Calculated properties

atomic iodine adsorbed on the clean (111) facet of Cu, 1.14 adsorbates per nm² by vdW-DF2 => shortest bond from adsorbate I to surface Cu 2.82 Å